Computed values

Formula, System, Method, Minimum nonbonded C(ads)···C(surf) distance [Å], Largest C-F bond length change upon adsorption [Å]
CF2 adsorbed on a free sheet of graphene, "coverage 0.77 per nm², intact", r2SCAN+rVV10, 2.97, 0.004